First-principles data

At the DFT (PBEsol) level, AgCFO₃Sr [P6̄m2] shows an energy of formation of -1.86 eV/atom.